{"formula": "spinel CuFeCr₄S₈(110) surface", "case": "outermost layer a half-occupied layer of Cr₂S₄, subsurface CuFeCr₂S₄", "xc": "r2SCAN", "outer atoms move out from slab middle (S) [Å]": 0.01, "outer atoms move out from slab middle (Cr) [Å]": -0.28}